We ran LDA on Pt₃Se₄Te₂ in #156 (+0.8% strain applied along the [11-20] axis) and found that its density of states within about 0.2 eV of the Fermi energy is 0.340 states/eV per atom.
We ran PBEsol on ScSeF in P63/mmc and found that its bulk modulus K is 109 GPa.
When yttrium monoxide in #194 is calculated with PBEsol (remark: doubtful), the ⟨vF⟩ is 3.736 10⁵ m/s.
We ran HSE06 on TiTa2W in C2 and found that its calculated energy gap is 0.00 eV.